DFT results

Within LAK, Sc₆PtAl₂ (space group P-62m) is found to have a density of states within about 0.2 eV of the Fermi level of 1.166 states/eV per atom.
Within HSE12s, Pt3Cu4 (space group R3m) (+1% biaxial strain in the (0001) plane) is found to have a density of states within about 0.2 eV of the Fermi level of 0.323 states/eV per atom.